Calculations on a (110) film of SrCaSn (about 11 Å thick, with Pb for the outermost Ca) with HSE06 yield an ionization potential (IP) of 3.67 eV.
Calculations on an orthorhombic Mg3S2Se(010) slab (No. 71) (7.9 Å film) with r²SCAN yield an ionization potential (IP) of 5.25 eV.
With LDA, we obtain for a monoclinic Ba4PI5(100) slab (No. 12) (10.1 Å film) an ionization potential (IP) of 4.92 eV.
With HISS, we obtain for a monoclinic Cd3SSe2(010) slab (No. 9) (12.7 Å film) an ionization potential (IP) of 6.62 eV.
Calculations on a (100) film of BaGaAlTe4 (about 8 Å thick (on the ordered crystal's own axes), with S for the outermost Te) with LDA yield an ionization potential (IP) of 5.69 eV.
Calculations on an orthorhombic GdAlO3(100) slab (10.6 Å film) with r²SCAN yield an ionization potential (IP) of 6.41 eV.
With LDA, we obtain for a trigonal Cs2ScCoBr6(10-10) slab (No. 164) (19.7 Å film) an ionization potential (IP) of 3.23 eV.
Calculations on an orthorhombic SnSi3(100) slab (No. 59) (8.1 Å film, hydrogen-capped) with HISS+SOC yield an ionization potential (IP) of 5.30 eV.
Calculations on an orthorhombic ZnAlNO(100) slab (No. 29) (8.2 Å film) with r²SCAN yield an ionization potential (IP) of 5.70 eV.
With HSE06, we obtain for a tetragonal CsNa2CuS2(100) slab (No. 139) (9.9 Å film) an ionization potential (IP) of 4.33 eV.
Calculations on an orthorhombic K2Ag2GeS4(001) slab (No. 70) (10.4 Å film) with r²SCAN yield an ionization potential (IP) of 5.09 eV.
Calculations on the (010) surface of Ca2AlNbO6 (P21/c) (5.4 Å film) with PBEsol yield an ionization potential (IP) of 5.08 eV.